Relaxed structures from a DFT study of an ordered alloy with Pt on 1 of 16 Mo sites in Mo (Im-3m); neutral Mo15Pt cell of symmetry Pm-3m, in tension along [100]

They can include metastable forms, forms that only their symmetry keeps from distorting, and reference structures, such as a clean host or a free molecule. Many lattices were held, and may come from another functional.

The crystal with its guest (Mo15Pt), relaxed in r2SCAN with the lattice free:
{"group": "Pm-3m", "cell": {"a": 6.302}, "sites": [["Mo", "1b", 0.5, 0.5, 0.5], ["Mo", "3c", 0, 0.5, 0.5], ["Mo", "3d", 0, 0, 0.5], ["Mo", "8g", 0.2542, 0.2542, 0.2542], ["Pt", "1a", 0, 0, 0]]}

The crystal with its guest (Mo15Pt), relaxed in r2SCAN with its tensile strain held at 1% and its other strains free:
{"group": "P4/mmm", "cell": {"a": 6.283, "c": 6.365}, "sites": [["Mo", "1b", 0, 0, 0.5], ["Mo", "1c", 0.5, 0.5, 0], ["Mo", "1d", 0.5, 0.5, 0.5], ["Mo", "2e", 0, 0.5, 0.5], ["Mo", "2f", 0, 0.5, 0], ["Mo", "8r", 0.2541, 0.2541, 0.2545], ["Pt", "1a", 0, 0, 0]]}

The crystal with its guest (Mo15Pt), relaxed in r2SCAN with its tensile strain held at 2.5% and its other strains free:
{"group": "P4/mmm", "cell": {"a": 6.255, "c": 6.459}, "sites": [["Mo", "1b", 0, 0, 0.5], ["Mo", "1c", 0.5, 0.5, 0], ["Mo", "1d", 0.5, 0.5, 0.5], ["Mo", "2e", 0, 0.5, 0.5], ["Mo", "2f", 0, 0.5, 0], ["Mo", "8r", 0.2538, 0.2538, 0.2549], ["Pt", "1a", 0, 0, 0]]}

The crystal with its guest (Mo15Pt), relaxed in r2SCAN with its tensile strain held at 5% and its other strains free:
{"group": "P4/mmm", "cell": {"a": 6.212, "c": 6.617}, "sites": [["Mo", "1b", 0, 0, 0.5], ["Mo", "1c", 0.5, 0.5, 0], ["Mo", "1d", 0.5, 0.5, 0.5], ["Mo", "2e", 0, 0.5, 0.5], ["Mo", "2f", 0, 0.5, 0], ["Mo", "8r", 0.2532, 0.2532, 0.2557], ["Pt", "1a", 0, 0, 0]]}

The crystal with its guest (Mo15Pt), relaxed in r2SCAN with its tensile strain held at 7.5% and its other strains free:
{"group": "P4/mmm", "cell": {"a": 6.165, "c": 6.774}, "sites": [["Mo", "1b", 0, 0, 0.5], ["Mo", "1c", 0.5, 0.5, 0], ["Mo", "1d", 0.5, 0.5, 0.5], ["Mo", "2e", 0, 0.5, 0.5], ["Mo", "2f", 0, 0.5, 0], ["Mo", "8r", 0.2524, 0.2524, 0.2567], ["Pt", "1a", 0, 0, 0]]}

The crystal with its guest (Mo15Pt), relaxed in r2SCAN with its tensile strain held at 10% and its other strains free:
{"group": "P4/mmm", "cell": {"a": 6.117, "c": 6.932}, "sites": [["Mo", "1b", 0, 0, 0.5], ["Mo", "1c", 0.5, 0.5, 0], ["Mo", "1d", 0.5, 0.5, 0.5], ["Mo", "2e", 0, 0.5, 0.5], ["Mo", "2f", 0, 0.5, 0], ["Mo", "8r", 0.2513, 0.2513, 0.2579], ["Pt", "1a", 0, 0, 0]]}

The crystal with its guest (Mo15Pt), relaxed in r2SCAN with its tensile strain held at 12.5% and its other strains free:
{"group": "P4/mmm", "cell": {"a": 6.057, "c": 7.089}, "sites": [["Mo", "1b", 0, 0, 0.5], ["Mo", "1c", 0.5, 0.5, 0], ["Mo", "1d", 0.5, 0.5, 0.5], ["Mo", "2e", 0, 0.5, 0.5], ["Mo", "2f", 0, 0.5, 0], ["Mo", "8r", 0.25, 0.25, 0.2597], ["Pt", "1a", 0, 0, 0]]}

The crystal with its guest (Mo15Pt), relaxed in r2SCAN with its tensile strain held at 15% and its other strains free:
{"group": "P4/mmm", "cell": {"a": 5.994, "c": 7.247}, "sites": [["Mo", "1b", 0, 0, 0.5], ["Mo", "1c", 0.5, 0.5, 0], ["Mo", "1d", 0.5, 0.5, 0.5], ["Mo", "2e", 0, 0.5, 0.5], ["Mo", "2f", 0, 0.5, 0], ["Mo", "8r", 0.2488, 0.2488, 0.2609], ["Pt", "1a", 0, 0, 0]]}

The crystal with its guest (Mo15Pt), relaxed in r2SCAN with its tensile strain held at 11.25% and its other strains free:
{"group": "P4/mmm", "cell": {"a": 6.088, "c": 7.011}, "sites": [["Mo", "1b", 0, 0, 0.5], ["Mo", "1c", 0.5, 0.5, 0], ["Mo", "1d", 0.5, 0.5, 0.5], ["Mo", "2e", 0, 0.5, 0.5], ["Mo", "2f", 0, 0.5, 0], ["Mo", "8r", 0.2506, 0.2506, 0.259], ["Pt", "1a", 0, 0, 0]]}

The crystal with its guest (Mo15Pt), relaxed in PBEsol with the lattice free:
{"group": "Pm-3m", "cell": {"a": 6.261}, "sites": [["Mo", "1b", 0.5, 0.5, 0.5], ["Mo", "3c", 0, 0.5, 0.5], ["Mo", "3d", 0, 0, 0.5], ["Mo", "8g", 0.2544, 0.2544, 0.2544], ["Pt", "1a", 0, 0, 0]]}

The crystal with its guest (Mo15Pt), relaxed in PBEsol with its tensile strain held at 1% and its other strains free:
{"group": "P4/mmm", "cell": {"a": 6.242, "c": 6.324}, "sites": [["Mo", "1b", 0, 0, 0.5], ["Mo", "1c", 0.5, 0.5, 0], ["Mo", "1d", 0.5, 0.5, 0.5], ["Mo", "2e", 0, 0.5, 0.5], ["Mo", "2f", 0, 0.5, 0], ["Mo", "8r", 0.2543, 0.2543, 0.2548], ["Pt", "1a", 0, 0, 0]]}

The crystal with its guest (Mo15Pt), relaxed in PBEsol with its tensile strain held at 2.5% and its other strains free:
{"group": "P4/mmm", "cell": {"a": 6.214, "c": 6.418}, "sites": [["Mo", "1b", 0, 0, 0.5], ["Mo", "1c", 0.5, 0.5, 0], ["Mo", "1d", 0.5, 0.5, 0.5], ["Mo", "2e", 0, 0.5, 0.5], ["Mo", "2f", 0, 0.5, 0], ["Mo", "8r", 0.254, 0.254, 0.2552], ["Pt", "1a", 0, 0, 0]]}

The crystal with its guest (Mo15Pt), relaxed in PBEsol with its tensile strain held at 5% and its other strains free:
{"group": "P4/mmm", "cell": {"a": 6.168, "c": 6.574}, "sites": [["Mo", "1b", 0, 0, 0.5], ["Mo", "1c", 0.5, 0.5, 0], ["Mo", "1d", 0.5, 0.5, 0.5], ["Mo", "2e", 0, 0.5, 0.5], ["Mo", "2f", 0, 0.5, 0], ["Mo", "8r", 0.2533, 0.2533, 0.2561], ["Pt", "1a", 0, 0, 0]]}

The crystal with its guest (Mo15Pt), relaxed in PBEsol with its tensile strain held at 7.5% and its other strains free:
{"group": "P4/mmm", "cell": {"a": 6.119, "c": 6.731}, "sites": [["Mo", "1b", 0, 0, 0.5], ["Mo", "1c", 0.5, 0.5, 0], ["Mo", "1d", 0.5, 0.5, 0.5], ["Mo", "2e", 0, 0.5, 0.5], ["Mo", "2f", 0, 0.5, 0], ["Mo", "8r", 0.2523, 0.2523, 0.2572], ["Pt", "1a", 0, 0, 0]]}

The crystal with its guest (Mo15Pt), relaxed in PBEsol with its tensile strain held at 10% and its other strains free:
{"group": "P4/mmm", "cell": {"a": 6.067, "c": 6.887}, "sites": [["Mo", "1b", 0, 0, 0.5], ["Mo", "1c", 0.5, 0.5, 0], ["Mo", "1d", 0.5, 0.5, 0.5], ["Mo", "2e", 0, 0.5, 0.5], ["Mo", "2f", 0, 0.5, 0], ["Mo", "8r", 0.2511, 0.2511, 0.2585], ["Pt", "1a", 0, 0, 0]]}

The crystal with its guest (Mo15Pt), relaxed in PBEsol with its tensile strain held at 12.5% and its other strains free:
{"group": "P4/mmm", "cell": {"a": 6.007, "c": 7.044}, "sites": [["Mo", "1b", 0, 0, 0.5], ["Mo", "1c", 0.5, 0.5, 0], ["Mo", "1d", 0.5, 0.5, 0.5], ["Mo", "2e", 0, 0.5, 0.5], ["Mo", "2f", 0, 0.5, 0], ["Mo", "8r", 0.2497, 0.2497, 0.2599], ["Pt", "1a", 0, 0, 0]]}

The crystal with its guest (Mo15Pt), relaxed in PBEsol with its tensile strain held at 15% and its other strains free:
{"group": "P4/mmm", "cell": {"a": 5.94, "c": 7.2}, "sites": [["Mo", "1b", 0, 0, 0.5], ["Mo", "1c", 0.5, 0.5, 0], ["Mo", "1d", 0.5, 0.5, 0.5], ["Mo", "2e", 0, 0.5, 0.5], ["Mo", "2f", 0, 0.5, 0], ["Mo", "8r", 0.249, 0.249, 0.2599], ["Pt", "1a", 0, 0, 0]]}

The crystal with its guest (Mo15Pt), relaxed in PBEsol with its tensile strain held at 8.75% and its other strains free:
{"group": "P4/mmm", "cell": {"a": 6.093, "c": 6.809}, "sites": [["Mo", "1b", 0, 0, 0.5], ["Mo", "1c", 0.5, 0.5, 0], ["Mo", "1d", 0.5, 0.5, 0.5], ["Mo", "2e", 0, 0.5, 0.5], ["Mo", "2f", 0, 0.5, 0], ["Mo", "8r", 0.2518, 0.2518, 0.2578], ["Pt", "1a", 0, 0, 0]]}

The crystal with its guest (Mo15Pt), relaxed in PBEsol with its tensile strain held at 11.08% and its other strains free:
{"group": "P4/mmm", "cell": {"a": 6.042, "c": 6.955}, "sites": [["Mo", "1b", 0, 0, 0.5], ["Mo", "1c", 0.5, 0.5, 0], ["Mo", "1d", 0.5, 0.5, 0.5], ["Mo", "2e", 0, 0.5, 0.5], ["Mo", "2f", 0, 0.5, 0], ["Mo", "8r", 0.2505, 0.2505, 0.2592], ["Pt", "1a", 0, 0, 0]]}

The crystal with its guest (Mo15Pt), relaxed in RPBE with the lattice free:
{"group": "Pm-3m", "cell": {"a": 6.353}, "sites": [["Mo", "1b", 0.5, 0.5, 0.5], ["Mo", "3c", 0, 0.5, 0.5], ["Mo", "3d", 0, 0, 0.5], ["Mo", "8g", 0.2544, 0.2544, 0.2544], ["Pt", "1a", 0, 0, 0]]}

The crystal with its guest (Mo15Pt), relaxed in RPBE with its tensile strain held at 1% and its other strains free:
{"group": "P4/mmm", "cell": {"a": 6.334, "c": 6.417}, "sites": [["Mo", "1b", 0, 0, 0.5], ["Mo", "1c", 0.5, 0.5, 0], ["Mo", "1d", 0.5, 0.5, 0.5], ["Mo", "2e", 0, 0.5, 0.5], ["Mo", "2f", 0, 0.5, 0], ["Mo", "8r", 0.2542, 0.2542, 0.2547], ["Pt", "1a", 0, 0, 0]]}

The crystal with its guest (Mo15Pt), relaxed in RPBE with its tensile strain held at 2.5% and its other strains free:
{"group": "P4/mmm", "cell": {"a": 6.306, "c": 6.512}, "sites": [["Mo", "1b", 0, 0, 0.5], ["Mo", "1c", 0.5, 0.5, 0], ["Mo", "1d", 0.5, 0.5, 0.5], ["Mo", "2e", 0, 0.5, 0.5], ["Mo", "2f", 0, 0.5, 0], ["Mo", "8r", 0.254, 0.254, 0.2552], ["Pt", "1a", 0, 0, 0]]}

The crystal with its guest (Mo15Pt), relaxed in RPBE with its tensile strain held at 5% and its other strains free:
{"group": "P4/mmm", "cell": {"a": 6.26, "c": 6.671}, "sites": [["Mo", "1b", 0, 0, 0.5], ["Mo", "1c", 0.5, 0.5, 0], ["Mo", "1d", 0.5, 0.5, 0.5], ["Mo", "2e", 0, 0.5, 0.5], ["Mo", "2f", 0, 0.5, 0], ["Mo", "8r", 0.2533, 0.2533, 0.2562], ["Pt", "1a", 0, 0, 0]]}

The crystal with its guest (Mo15Pt), relaxed in RPBE with its tensile strain held at 7.5% and its other strains free:
{"group": "P4/mmm", "cell": {"a": 6.212, "c": 6.83}, "sites": [["Mo", "1b", 0, 0, 0.5], ["Mo", "1c", 0.5, 0.5, 0], ["Mo", "1d", 0.5, 0.5, 0.5], ["Mo", "2e", 0, 0.5, 0.5], ["Mo", "2f", 0, 0.5, 0], ["Mo", "8r", 0.2524, 0.2524, 0.2574], ["Pt", "1a", 0, 0, 0]]}

The crystal with its guest (Mo15Pt), relaxed in RPBE with its tensile strain held at 10% and its other strains free:
{"group": "P4/mmm", "cell": {"a": 6.16, "c": 6.989}, "sites": [["Mo", "1b", 0, 0, 0.5], ["Mo", "1c", 0.5, 0.5, 0], ["Mo", "1d", 0.5, 0.5, 0.5], ["Mo", "2e", 0, 0.5, 0.5], ["Mo", "2f", 0, 0.5, 0], ["Mo", "8r", 0.2512, 0.2512, 0.2588], ["Pt", "1a", 0, 0, 0]]}

The crystal with its guest (Mo15Pt), relaxed in RPBE with its tensile strain held at 12.5% and its other strains free:
{"group": "P4/mmm", "cell": {"a": 6.101, "c": 7.147}, "sites": [["Mo", "1b", 0, 0, 0.5], ["Mo", "1c", 0.5, 0.5, 0], ["Mo", "1d", 0.5, 0.5, 0.5], ["Mo", "2e", 0, 0.5, 0.5], ["Mo", "2f", 0, 0.5, 0], ["Mo", "8r", 0.2498, 0.2498, 0.2605], ["Pt", "1a", 0, 0, 0]]}

The crystal with its guest (Mo15Pt), relaxed in RPBE with its tensile strain held at 15% and its other strains free:
{"group": "P4/mmm", "cell": {"a": 6.035, "c": 7.306}, "sites": [["Mo", "1b", 0, 0, 0.5], ["Mo", "1c", 0.5, 0.5, 0], ["Mo", "1d", 0.5, 0.5, 0.5], ["Mo", "2e", 0, 0.5, 0.5], ["Mo", "2f", 0, 0.5, 0], ["Mo", "8r", 0.2489, 0.2489, 0.2613], ["Pt", "1a", 0, 0, 0]]}

The crystal with its guest (Mo15Pt), relaxed in RPBE with its tensile strain held at 11.25% and its other strains free:
{"group": "P4/mmm", "cell": {"a": 6.131, "c": 7.068}, "sites": [["Mo", "1b", 0, 0, 0.5], ["Mo", "1c", 0.5, 0.5, 0], ["Mo", "1d", 0.5, 0.5, 0.5], ["Mo", "2e", 0, 0.5, 0.5], ["Mo", "2f", 0, 0.5, 0], ["Mo", "8r", 0.2505, 0.2505, 0.2598], ["Pt", "1a", 0, 0, 0]]}
